Computed values

When Au2BrF (I41md) is calculated with PBE+D3(BJ), the bulk modulus B is 24 GPa. When AlIn5P6 (P-4m2, #115) is calculated with PET-MAD-S 1.6 (machine-learned potential), the bulk modulus B is 67 GPa. We ran PET-OMAD-S (machine-learned potential) on Bi2O2Te (I4/mmm, #139) and found that its bulk modulus B is 78 GPa. We ran PET-OMAD-S (machine-learned potential) on NbInC2 (P63mc, #186) and found that its bulk modulus B is 143 GPa.